compound	case	method	remark	ε(-1/-2) − E_VBM (monoclinic HfO₂) [eV]
an O vacancy near the interface of monoclinic HfO2(001) on amorphous SiO2	0.5 Å into the monoclinic HfO2 from interface 2, at a site bonded to 2 Hf + 1 Si	DFT (r2SCAN)	one site in one model; one charge is only metastable; the same calculation in HSE06 missed its lab check	4.96